Simulation summary

In-Ga-Zn oxide (amorphous, 1:3:2 metal atomic ratio), O atom (bonded to 3 In and 1 Zn; 3.98 Å from the defect) at an O vacancy holding two H (charge 0; as two H on metals; the missing O was bonded to 1 In, 1 Ga and 2 Zn; nearest metals Zn at 1.7 Å, Ga at 1.9 Å, Zn at 2.3 Å, In at 2.4 Å and Zn at 3.5 Å)
functional: HSE06 on r2SCAN geometries
remark: such values missed their lab check; a learned potential made the glass
electric quadrupole coupling constant C_Q of the O-17 nucleus: 1.90 MHz

SiBr2Cl2_ads → SiBrCl2_ads + Br_ads on silicon-terminated tetragonal WSi2(112)
functional: harmonic transition-state theory on r2SCAN+rVV10//rev-vdW-DF2
remark: the same calculation in rev-vdW-DF2 missed its lab check on barriers
200 °C forward rate constant, log10(k/s⁻¹): 7.6
300 °C forward rate constant, log10(k/s⁻¹): 8.5
400 °C forward rate constant, log10(k/s⁻¹): 9.1
log10 kb (s⁻¹ per site, unit coverages) at 300 °C: -7.2
base-10 logarithm of the reactive sticking coefficient at 300 °C: -4.5

amorphous In-Ga-Zn oxide (In:Ga:Zn = 3:1:1), O atom (bonded to 4 In; 3.29 Å from the defect) at an O vacancy holding one H (charge +1; as H on metal; the missing O was bonded to 2 In and 1 Zn; nearest metals In at 1.9 Å, In at 2.2 Å, Zn at 3.0 Å, Ga at 3.2 Å and In at 3.7 Å)
functional: LAK on r2SCAN geometries
remark: such values missed their lab check; a learned potential made the glass; includes a lasting rearrangement of the glass
electric quadrupole coupling constant C_Q of the O-17 nucleus: 1.61 MHz

gas-phase dissociation c-C3F6O⁺ (rearranged) → C3F5O⁺ (SMILES FC(F)(F)[C]1OC1(F)F) (rearranged) + F, parent molecule: hexafluoropropylene oxide
functional: ωB97M-V//ωB97X-D3(BJ)
remark: not checked against measurements
D(0 K): 2.72 eV

In-Ga-Zn oxide (amorphous, 4:2:3 metal atomic ratio), O atom (bonded to 2 In, 1 Ga and 1 Zn; 3.35 Å from the defect) at interstitial H (charge -1; as H on metal; nearest metals Zn at 1.7 Å, Zn at 1.8 Å, In at 2.4 Å, In at 3.2 Å and Ga at 3.2 Å)
functional: HSE06 on r2SCAN geometries
remark: such values missed their lab check; a learned potential made the glass; usually not the lowest form at this charge; includes a lasting rearrangement of the glass
electric quadrupole coupling constant C_Q of the O-17 nucleus: -3.86 MHz

Al-site Mn at the [001] symmetric tilt Σ5 (210) boundary in the L1₂ intermetallic Al3Sc, A = 1.12 nm² per solute
functional: PBEsol
remark: not checked against measurements
solute binding energy at the most stable site relative to a substitutional site in bulk Al3Sc, negative if bound: -0.69 eV

TiN(001)/m-HfO2(010)/TiN(001) stack with 3.7 extra O atoms per nm², Hf atom (bonded to 6 O at 2.04 to 2.16 Å; 3.4 Å into the monoclinic HfO2(010) from the electrode's outer plane) in a stack
functional: r2SCAN ΔSCF
remark: atoms' shifts narrowly missed their lab check; one small model of the interface; a final state screened by an electron from the metal, up to 1 eV under the poorly screened one; the oxide's binding energies are probably too high
ΔEB(Hf 4f) relative to HfF4 vapor (solid referred to the Fermi level, vapor to the vacuum level): -8.32 eV

InN in P6_3mc, Ca on In's site at the inversion domain boundary of the type IDB* on (10-10), net charge -1 e
functional: r2SCAN
remark: not checked against measurements
segregation energy at the site closest to the fault plane (negative = bound): -0.096 eV

gas-phase reaction P(OEt)3 → P(OEt)2 + OEt
functional: PBE0-D3(BJ)
reactant P-O distance to the leaving group: 1.642 Å
Σ(Wiberg-Mayer bond orders) to the leaving ligand: 0.80
reciprocal of the compliance constant of the bond that breaks: 389 N/m
atoms-in-molecules (AIM) charge on the leaving ligand in the reactant: -0.77 e
De to unrelaxed fragments: 390 kJ mol⁻¹

amorphous InGaZnO4 surface at a coverage of 6.9 OH per nm², F atom (in F4HOW; bonded to W; accepting an H bond from O; one of 4 alike) of the adsorbed product of the step O-WF5* + H2O → O-WF4(OH)* + HF (earlier: WF6 binds at O-H and loses F as HF), adsorbate coverage of 0.86 per nm²
functional: r2SCAN ΔSCF on r2SCAN+rVV10 geometries
remark: not checked against measurements; one small patch, and a learned potential made the glass; the surface is metastable, as it has a lower form; the product may have lower forms
ΔBE(F 1s) vs. F bonded to W in WF6(g): -3.51 eV
F 1s XPS shift due to initial-state effects, relative to W-bound F in WF6 vapor: -2.27 eV
electronic relaxation part of the fluorine 1s XPS shift, referenced to F attached to W in WF6 vapour: -1.24 eV

gas-phase dissociative electron attachment e⁻ + Hf(NMe2)(OH) → Hf(NMe2) + OH⁻
functional: PBE0-D3(BJ)//ωB97X-D3(BJ)
remark: not checked against measurements
0 K thermochemical threshold energy: 3.90 eV

pair of neutral Ar and Br atoms in vacuum, lowest state found, referenced to the free atoms
functional: scalar-relativistic ωB97M-V
remark: not checked against measurements
interaction energy at a separation of 3 Å: 0.022 eV

hydroxylated monoclinic ZrO2(-111) facet bearing 4.5 bridging OH groups per square nanometer, reaction C4H12NOSi* + H2O → C4H13NOSi + OH* at a full inhibitor layer of bis(dimethylamino)dimethylsilane (bound by SiMe2(NMe2)2 + H* → SiC4H12N* + C2H7N; 2.3 per nm²), surface cell area 1.33 nm², p = 10 Pa
functional: transition-state theory on HSE06-D3(BJ)//r2SCAN+rVV10
remark: r2SCAN+rVV10 missed its lab check on layers' densities and losses; a higher saddle may lie on the way
log10 of the net rate per site in s⁻¹ at 150 °C, for this reaction in the absence of competing ones: -7.7
log10 of the net rate per site in s⁻¹ at 250 °C, for this reaction in the absence of competing ones: -5.4
log10 of the net rate per site in s⁻¹ at 350 °C, for this reaction in the absence of competing ones: -4.4
log10 of the net rate per site in s⁻¹ at 450 °C, for this reaction in the absence of competing ones: -3.7

the reaction SiClOH* → SiOH* + Cl* on Si-terminated Mo5Si3(110)
functional: harmonic transition-state theory on r2SCAN+rVV10//rev-vdW-DF2
remark: the same calculation in rev-vdW-DF2 missed its lab check on barriers
200 °C forward rate constant, log10(k/s⁻¹): 3.6
300 °C forward rate constant, log10(k/s⁻¹): 5.2
400 °C forward rate constant, log10(k/s⁻¹): 6.3
log10 kb (s⁻¹ per site, unit coverages) at 300 °C: 2.5

elementary step MoO(CH2CHCHCH2)* + * → MoO* + CH2CHCHCH2* on Mo(110)
functional: harmonic transition-state theory on r2SCAN+rVV10//rev-vdW-DF2
remark: the same calculation in rev-vdW-DF2 missed its lab check on barriers
log10 kb (s⁻¹ per site, unit coverages) at 300 °C: 8.1

hydroxylated wurtzite ZnO(0001) (5.6 bridging OH/nm²), surface O atom (bonded to H and Zn, and to Ga of the adsorbate; 0.5 Å above the adsorbate-free surface's top heavy atom) beside the adsorbed product of the step O-GaEt2* + H2O → O-GaEt(OH)* + C2H6 (earlier: GaEt3 binds at O-H and loses Et as C2H6), adsorbate coverage of 0.92 per nm²
functional: r2SCAN+rVV10
remark: the slab has an unscreened polarization field; the product may have lower forms
O-H bond distance: 0.97 Å
O-Zn bond distance: 2.01 Å
oxygen–gallium bond distance to the adsorbate: 1.95 Å

aqueous Si-N acid hydrolysis of Si(NH2)F2-NH2 (SiN cluster model) with H3O⁺, 3 additional explicit H₂O, etchant at 1 mol L⁻¹, associative reaction path
functional: ωB97M-V/SMD//B3LYP-D4
remark: this method missed its lab check; no saddle was found, so a constrained structure stands in for it
relative electronic energy of TS1 (Si–O bond forming, separated reactants = 0): -33.7 kJ mol⁻¹

Mg on In's site near the interface of amorphous HfO2 on amorphous In3GaZn2O8, 3.2 Å into the amorphous In3GaZn2O8 from interface 1
functional: TASK
remark: one site in one model; a metastable level in HSE06; the glass itself may hold the carrier; the same calculation in HSE06 missed its lab check
thermodynamic transition level ε(+1/0) relative to the valence band maximum of amorphous In3GaZn2O8: 0.21 eV

Co(CH3CH(CH3)NCHCNCH(CH3)CH3)(iPr-dad) adsorbed on Co/Si-terminated CoSi(100), iPr-dad: 1,4-diisopropyl-1,4-diazabutadiene
functional: rev-vdW-DF2
net Bader charge of the adsorbate: -1.91 e
ΔWF on adsorption, 1.56 nm² per adsorbate: -1.34 eV
highest adsorbate normal-mode frequency (harmonic approximation): 3049 cm-1

(101) surface of α-cristobalite SiO2 with 4.9 single silanols per nm², after replacing 2.5 OH per nm² with F, surface area of 1.63 nm² per cell
functional: r2SCAN+rVV10
pre-modification mean Bader charge of surface Si that becomes bonded to 1 added F: 3.35 e
mean net atomic charge (Bader) after modification, surface Si with 1 added F neighbors: 3.37 e
initial mean bond distance to back-bonded O neighbours, intact bonds, for surface Si that takes up 1 added F: 1.618 Å
average length of the unbroken Si–O back bonds after surface modification, for surface Si atoms with 1 added F attached: 1.610 Å

clean W(110) surface, reaction HfCp(NMe2)3 → C11H22HfN3* + H* (by C-H scission; HfCp(NMe2)3 = (cyclopentadienyl)tris(dimethylamido)hafnium) at a full inhibitor layer of C6H6 (bound by C6H6 → C6H5* + ½ H2; 2.7 per nm²), A = 1.48 nm² per cell
functional: optB88-vdW//r2SCAN+rVV10
remark: not checked against measurements
ETS relative to the separated reactants: 0.54 eV
activation barrier relative to the adsorbed state: 1.59 eV
shift of the transition-state energy by the inhibitor, inhibited less uninhibited surface, each at its best site: 3.06 eV

Nb in Im-3m, Mn on Nb's site at the top of the slip by 1/2[1-11] on (110)
functional: r2SCAN
μ(Mn) at the nearest site to the fault plane: 3.35 μB
μ(Mn) far from the fault: 3.36 μB

bulk solid phase of InF3 in R-3c, etch reaction InF3(s) + pyridine(g) → InF3(py)(g) (py = pyridine)
functional: ωB97M-V//r2SCAN+rVV10
remark: only r2SCAN+rVV10 has a lab check's verdict
ΔE_rxn per atom removed (overall reaction): 1.86 eV

Rh(CH2CHCH2)3 + AlCl3 → Rh(CH2CHCH2)2Cl + Al(CH2CHCH2)Cl2 (gas-phase ligand exchange)
functional: transition-state theory with Eckart tunneling on r2SCAN-D4//ωB97X-D3(BJ)
remark: not checked against measurements; in ωB97M-V at 300 °C it's limited by the products' separation, so only an upper bound; overstated, as the saddle lies below the reactants
log10 k at 100 °C (high-pressure limit, k in cm³ molecule⁻¹ s⁻¹): -19.8
log10 k at 200 °C (high-pressure limit, k in cm³ molecule⁻¹ s⁻¹): -17.2
log10 k at 300 °C (high-pressure limit, k in cm³ molecule⁻¹ s⁻¹): -15.5
log10 k at 400 °C (high-pressure limit, k in cm³ molecule⁻¹ s⁻¹): -14.3

Si28B24N54C8H10 model of amorphous SiBCN with 8 at.% hydrogen, reaction Si-N + H2O → Si-OH + H-N of one molecule with one Si-N bond, at one 1.74 Å bond picked as typical, with the attacked Si bonded to 4 N, and the leaving N to 1 B and 2 Si at angles of 116° and 121° to the bond, with the molecule beside it, before it reacts
functional: r2SCAN+rVV10
remark: the glass is a bond-switching model; other bonds change too
distance between the attacked Si and the leaving N: 1.78 Å
d(Si–O) between the attacked atom and the O from the molecule: 2.19 Å
distance d(O–H) between the molecule's O and the H being transferred: 0.99 Å
d(N_leaving–H_transferred): 2.39 Å

CHCOH/Ni(111)
functional: detailed balance with unit sticking on optB88-vdW//rev-vdW-DF2
remark: the same calculation in rev-vdW-DF2 missed its lab check on binding energies
log10 of the desorption rate constant in s⁻¹ at 200 °C: -14.8
log10 of the desorption rate constant in s⁻¹ at 300 °C: -9.1
log10 of the desorption rate constant in s⁻¹ at 400 °C: -5.2

H/Si(110), reaction SiH3(g) + H* → SiH4(g) (abstraction by a radical) at a surface Si atom, A = 1.25 nm² per surface cell
functional: rev-vdW-DF2//r2SCAN+rVV10
remark: r2SCAN+rVV10 missed its lab check on barriers; no saddle was found; the barrier from the intact adsorbed state is unknown
energetic span of the reaction path, desorption included (largest rise from any state to a later one): 0.16 eV

a-Al2O3 with a surface OH coverage of 7.2 per nm², reaction Mo(CO)6 → Mo(CO)5* + CO at a full inhibitor layer of butylamine (bound by BuNH2 + OH* → C4H10N* + H2O; 3.6 per nm²), surface cell area 1.11 nm², p = 10 Pa
functional: transition-state theory on rev-vdW-DF2//r2SCAN+rVV10
remark: not checked against measurements; an unconfirmed saddle; one patch of a glass that a learned potential made; the separated products may be too high; the slab has a lower form; with estimated vibrations
log10 of the net rate per site in s⁻¹ at 150 °C, for this reaction in the absence of competing ones: -14.2
log10 of the net rate per site in s⁻¹ at 250 °C, for this reaction in the absence of competing ones: -11.8
log10 of the net rate per site in s⁻¹ at 350 °C, for this reaction in the absence of competing ones: -10.1

the reaction CH2OH* → CHOH* + H* on Si-terminated C49-TiSi2(021) (axes a < c < b)
functional: harmonic transition-state theory on optB88-vdW//rev-vdW-DF2
remark: the same calculation in rev-vdW-DF2 missed its lab check on barriers
200 °C forward rate constant, log10(k/s⁻¹): 3.0
300 °C forward rate constant, log10(k/s⁻¹): 4.7
400 °C forward rate constant, log10(k/s⁻¹): 5.9
log10 kb (s⁻¹ per site, unit coverages) at 300 °C: 9.0

Pd in Fm-3m, diffusion of interstitial Cl, HCl and H2 partial pressures of 1 bar each, dilute-solution approximation, compound formation neglected
functional: PBEsol + harmonic transition-state theory on rescaled r2SCAN geometries and vibrations
remark: not checked against measurements; run without spin, though r2SCAN would give the crystal moments
log₁₀[Φ/(atoms m⁻¹ s⁻¹)] at 100 °C: -47.9
log₁₀[Φ/(atoms m⁻¹ s⁻¹)] at 400 °C: -18.9
log₁₀[Φ/(atoms m⁻¹ s⁻¹)] at 800 °C: -5.3

gaseous PGMEA, name: 1-methoxy-2-propyl acetate
functional: r2SCAN-D4//ωB97X-D3(BJ)
remark: not checked against measurements; the ion is at best metastable
adiabatic electron affinity (AEA) with the anion as a loose complex of fragments: 0.05 eV

gaseous SeS2⁻, doublet, anion of: selenium disulfide
functional: ωB97X-D3(BJ)
zero-point vibrational energy: 0.072 eV